DFT results

With r2SCAN-D4//PBE0-D3(BJ), we obtain for the gas-phase reaction [In(NEtMe)]2 → 2 In(NEtMe) (remark: not checked against measurements) an enthalpy change of dissociation at 298 K of 115.1 kJ/mol. With r2SCAN ΔSCF on r2SCAN+rVV10 geometries, we obtain for a Si atom (in SiH2; bonded to 2 H, and to N of the surface) of the adsorbed product of the step N-SiH3* + H → N-SiH2* + H2 (earlier: SiH3(NiPr2) binds at N-H and loses NiPr2 as HNiPr2) on β-Si3N4(0001) with 6.0 NH2 and 6.0 NH per nm² (coverage 0.67 per nm²) (remark: not checked against measurements; the product may have lower forms; less sure, as electrons probably drifted into a level that the hole pulls down) a shift in Si 2p3/2 binding energy from that of Si bonded to 3 H and N in SiH3(NiPr2) vapor of -1.68 eV and a final-state (screening) part of the Si 2p3/2 shift (relative to Si bonded to 3 H and N in gaseous SiH3(NiPr2)) of -1.41 eV. Calculations on the reaction O-SiMe2(NMe2)* + NH2 → O-SiMe(NMe2)(CH2)* + NH3 (hydrogen abstraction by a radical; following O-H* + SiMe2(NMe2)2 → O-SiMe2(NMe2)* + HNMe2; the grafted Si is bonded to one O of the surface) on α-cristobalite SiO2(101) with 4.9 single silanols per nm² (1.63 nm² cell) with ωB97M-V//r2SCAN+rVV10 with a CCSD(T) cluster correction (remark: not checked against measurements) yield an adsorption energy before reaction (negative if bound) of -0.21 eV, a reaction energy from separated reactants to separated products of -0.27 eV, a pre-desorption reaction energy, from separated reactants to adsorbed products of -0.39 eV and an energy of desorption of the gaseous product of 0.13 eV. Calculations on Zr on La's site in hexagonal La2O3 (space group P-3m1) (net spin 0 μB at charge +1 and 1 μB at charge 0, in a metastable form at charge +1) with DFT-HSE06 yield a ΔQ (+1/0) of 2.86 amu^½ Å and a largest shift in atomic position between the relaxed +1 and 0 charge states of 0.13 Å. With r2SCAN+rVV10, we obtain for the polar Pca2₁ phase of ZrO2 with 6.25 cat.% Gd and compensating vacancies on 1.56% of O sites (zero pressure, single Zr30Gd2O63 SQS realization, uniform (no nucleation or domain walls) switching through the tetragonal phase) (remark: 4f levels left out) a saddle-point volume per cation site of 34.41 Å3 and a computed band gap Eg (at the transition state) of 4.18 eV. With r2SCAN+rVV10, we obtain for the 6-cation-layer free-standing (0001) slab of hexagonal wurtzite GaN (P63mc) (2×2 lateral supercell (A = 35 Å²), F⁻ anions added on the positive polar face and H⁺ cations on the negative one, 3 per face) (remark: not checked against measurements) a distance between cation planes 1 and 2, counting from the positively polarised side of 2.591 Å, a distance between cation planes 2 and 3, counting from the positively polarised side of 2.593 Å, a distance between cation planes 3 and 4, counting from the positively polarised side of 2.592 Å, a distance between cation planes 4 and 5, counting from the positively polarised side of 2.593 Å and a distance between cation planes 5 and 6, counting from the positively polarised side of 2.600 Å. Calculations on a Zn atom (bonded to 4 O at 1.90 to 2.22 Å) in a-InGaZnO (In:Ga:Zn = 1:1:2) (pristine structure from quench run 1) with r2SCAN with semicore states (remark: such values missed their lab check; a learned potential made the glass; the sign means little, as η is near 1) yield a ⁶⁷Zn quadrupole coupling C_Q (eQV_zz/h) of 30.3 MHz. Calculations on Si3Ge (P-4m2) with In on 4.17% of the Si sites (1.5×10²¹ cm⁻³) (ordered alloy, periodic array of neutral dopants, site beside 2 Si and 2 Ge, at the undoped r2SCAN lattice, site symmetry mm2, no spin-orbit coupling) with LAK on r2SCAN geometries (remark: the same calculation in HSE06 missed its lab check; another form is close in energy, and other methods may prefer it) yield a computed doping-induced band gap change between the host-like band edges of -0.234 eV. Calculations on polar orthorhombic (Pca21) Hf0.5Zr0.5O2 with Y on 12.5% of the cation sites and compensating vacancies on 3.12% of the O sites ((111) film at +2% biaxial strain, one quasi-random Hf14Zr14Y4O62 cell, single domain, axis 1 the long one and 3 along the polarization as counted from fluorite) with DFT-r2SCAN (remark: not checked against measurements; the polar phase is strongly distorted) yield an elastic stiffness C11 of 244 GPa, an elastic stiffness C22 of 358 GPa, an elastic stiffness C33 of 365 GPa, an elastic stiffness C23 of 114 GPa, an elastic stiffness C13 of 69 GPa and an elastic stiffness C12 of 91 GPa. Calculations on a free-standing (011) film of 3 cation layers cut from non-polar orthorhombic (Pbcn) HfO2 (indexed on a 4.9 × 5.7 × 5.2 Å cell, bare) with r2SCAN+rVV10 (remark: not checked against measurements) yield a relative energy of the parent bulk polymorph, referenced to bulk monoclinic P21/c of 120.4 meV per cation. Calculations on Cr(CO)6 adsorbed on bare Ru(0001) (coverage 0.99 per nm², intact) with r2SCAN+rVV10 (remark: at best metastable, as a reacted form is lower in r2SCAN+rVV10) yield a net Bader charge of the adsorbate of -1.62 e and an adsorption-induced work function change of 0.06 eV. With HISS, we obtain for an Al dangling bond (backed by three N) near the interface of Si3N4 on the polar faces of Al0.25Ga0.75N (0.7 Å into the Al0.25Ga0.75N from interface 1, the metal face, (0001), of Al0.25Ga0.75N against Si3N4) (remark: one site in one model; the same calculation in HSE06 failed its lab check on Si and SiC) an ε(+1/0) − E_VBM, Al0.25Ga0.75N of 3.70 eV.